[transition-state theory on rev-vdW-DF2//r²SCAN+rVV10] amorphous HfO2 with 6.7 OH per nm², reaction O-H* + Hf(NMe2)4 → O-Hf(NMe2)3* + HNMe2 (Hf(NMe2)4 = tetrakis(dimethylamido)hafnium) at a full inhibitor layer of butyltrihydroxysilane (bound by Si(nBu)(OH)3 + OH* → SiC4H11O3* + H2O; 4.2 per nm²), 1.19 nm² cell, gas at 10 Pa (remark: not checked against measurements; from a constrained structure, not a true saddle; one patch of a glass that a learned potential made; other bonds change too; the reference layer relaxed to a lower form; with estimated vibrations): log k (base 10, k in s⁻¹) for the surface reaction from the adsorbed state at 250 °C = -48.4
[optB88-vdW//r²SCAN+rVV10] clean TiN(100) surface, reaction Ru(acac)2(CO)2 → C12H13O6Ru* + H* (by C-H scission, with the H going to the surface's N; Ru(acac)2(CO)2 = bis(acetylacetonato)dicarbonylruthenium) at a full inhibitor layer of bis(dimethylamino)dimethylsilane (bound by SiMe2(NMe2)2 → SiC4H12N* + C2H6N*; 1.1 per nm²), 1.78 nm² cell (remark: not checked against measurements): transition-state energy relative to the separated reactants = 0.38 eV, surface reaction barrier starting from the adsorbed state = 1.59 eV, shift of the transition-state energy by the inhibitor, inhibited less uninhibited surface, each at its best site = 2.27 eV, reaction energy before product desorption, relative to the separated reactants = 0.20 eV
[transition-state theory on rev-vdW-DF2//r²SCAN+rVV10] bare W(110), reaction Hf(NMe2)4 → C8H23HfN4* + H* (by C-H scission; Hf(NMe2)4 = tetrakis(dimethylamido)hafnium) at a full inhibitor layer of pentanenitrile (bound by BuCN → C5H8N* + ½ H2; 2.7 per nm²), 1.48 nm² cell, gas at 10 Pa (remark: not checked against measurements; a product has no bond to the surface, and might desorb; with estimated vibrations): log10 of the back-reaction rate constant in s⁻¹ at 250 °C = 10.7
[r²SCAN+rVV10] bare (0001) face of ruthenium, reaction [C4H10O3Si]H* + RuO4 → [C4H10O3Si]ORuO2(OH)* at a full inhibitor layer of butyltrihydroxysilane (bound by Si(nBu)(OH)3 → SiC4H11O3* + ½ H2; 5.1 per nm²), 1.57 nm² cell (remark: not checked against measurements; the adsorbed precursor is ionized, so this holds only at about one per cell): surface reaction barrier starting from the adsorbed state = 1.52 eV
[r²SCAN+rVV10] methylated amorphous SiO2 (a model of SiOCH), with 2.8 Si-CH3 and 1.4 OH per nm², carrying the product of O-H* + Ru(acac)2(CO)2 → O-Ru(acac)(CO)2* + Hacac, reaction Ru(acac)(CO)2* + H2 → RuH(CO)2* + Hacac, 1.45 nm² cell (remark: one patch of a glass that a learned potential made; the slab may have a lower form): H–O separation at the saddle point for the bond that forms = 1.27 angstrom, Ru–H separation at the saddle point for the bond that forms = 1.69 angstrom, interatomic H–H distance at the TS for a bond that breaks = 1.10 angstrom, Ru-O interatomic distance at the TS geometry (shorter of two bonds broken in the reaction) = 2.09 angstrom, ruthenium–oxygen distance in the transition state for the longer of the two such bonds broken in the reaction = 2.24 angstrom, lower limit of the transition-state imaginary frequency = 1192 cm^-1
[transition-state theory on optB88-vdW//r²SCAN+rVV10] bare (111) face of copper, reaction Ru(tmm)(CO)3 → Ru(CO)3* + tmm* (Ru(tmm)(CO)3 = tricarbonyl(trimethylenemethane)ruthenium) at a full inhibitor layer of octylphosphonic acid (bound by OctPO3H2 → PC8H18O3* + ½ H2; 5.4 per nm²), 1.48 nm² cell, gas at 10 Pa (remark: not checked against measurements; a structure isn't fully relaxed; a surface atom is drawn up, over an unknown barrier; from a constrained structure, not a true saddle; its electronic state is in doubt; the final products' energy is unknown; the inhibitors move aside, over an unknown barrier; with estimated vibrations): lg(r_net / s⁻¹) per site, competing pathways excluded, T = 150 °C = -47.6, lg(r_net / s⁻¹) per site, competing pathways excluded, T = 250 °C = -38.6, lg(r_net / s⁻¹) per site, competing pathways excluded, T = 350 °C = -32.4
[optB88-vdW//r²SCAN+rVV10] Mo(110), with half a layer of O in threefold hollows (2×1), reaction HfCl4 → HfCl3* + Cl* at a full inhibitor layer of aniline (bound by aniline → C6H6N* + ½ H2; 3.9 per nm²), less one molecule per cell,, 1.82 nm² cell (remark: not checked against measurements): reaction energy before product desorption, relative to the separated reactants = -1.08 eV